Within DFT (r2SCAN), Cl-doped Σ5 (310)[001] symmetric tilt grain boundary of bcc W (areal solute density 1/0.79 nm⁻²) (remark: this method missed its lab check) is found to have an E_seg at the most favorable segregation site, relative to a substitutional site in bulk W (negative if bound) of -2.34 eV.